Calculated properties

PET-OMat-S (machine-learned potential) predicts that cubic strontium titanate (+2% uniaxial strain parallel to [001]) has a strain energy of 3.722 meV atom⁻¹ and an applied uniaxial stress (σ > 0 for tension) of 4.741 GPa.

PBEsol gives Sr2HfSnO6 (space group I4/m) (remark: doubtful: it includes the strain energy of another functional's geometry) a formation energy from the elements of -2.91 eV/atom.

PET-OMat-S (machine-learned potential) predicts that ZnSnO3 (zinc metastannate) (space group C2/m) (+1.6% (100) biaxial strain) has a strain energy of 3.410 meV atom⁻¹ and a direction-averaged in-plane stress σip (positive for tension) of 2.657 GPa.

SCAN gives SnSiC2 (space group P3m1) (remark: doubtful: it includes the strain energy of another functional's geometry) a formation energy from the elements of 0.99 eV/atom.